DFT results

Within r2SCAN, GdBi2O4At (P4/mmm) is found to have a ΔHf of -2.0 eV/atom.
Ac2HgO2S2 (P-3m1) was studied in r2SCAN+rVV10, where its E_above_hull equals 103 meV/atom, its E_coh equals 5.33 eV/atom, its density equals 6.97 g cm⁻³ and its formation energy with SOC equals -2.435 eV/atom.
Within r2SCAN+rVV10, NaAu3TiSe4 (P-43m) is found to have an E_above_hull of 130 meV/atom, an E_coh of 3.71 eV/atom, a density of 7.10 g cm⁻³ and a formation energy with SOC of -0.561 eV/atom.
Within r2SCAN, La3AuZn3 (Imm2) is found to have an average partial charge on lanthanum by Bader partitioning of 1.21 e, an average partial charge on gold by Bader partitioning of -1.33 e and an average partial charge on zinc by Bader partitioning of -0.76 e.
Within r2SCAN, TiNbMoAl (P4mm) is found to have a ΔHf of -0.3 eV/atom.
Within r2SCAN, ScZrPd2Sn2 (R3m) is found to have a main component Vzz of the EFG tensor at Sc of -0.32 ×10²¹ V/m², a η of the EFG at Sc of 0.00, a Sc quadrupolar coupling magnitude of 1.71 MHz, a highest-frequency Sc NQR line of 0.367 MHz, a main component Vzz of the EFG tensor at Zr of 0.63 ×10²¹ V/m² and a η of the EFG at Zr of 0.00.
Within r2SCAN, ScPdGa2 (Cmcm) is found to have a Pd quadrupolar coupling magnitude of 66.5 MHz, a highest-frequency Pd NQR line of 19.2 MHz, a main component Vzz of the EFG tensor at Ga of 3.51 ×10²¹ V/m², a η of the EFG at Ga of 0.08, a Ga quadrupolar coupling magnitude of 14.5 MHz and a highest-frequency Ga NQR line of 7.27 MHz.
NbV2Sb (P42/mmc) was studied in r2SCAN, where its theoretical energy gap equals 0.0 eV.